Calculations on the (001) surface plane of Rb$_{2}$YbI$_{2}$Cl$_{2}$ (I4/mmm, no. 139) with r2SCAN+rVV10 yield an ionization energy of 2.71 eV.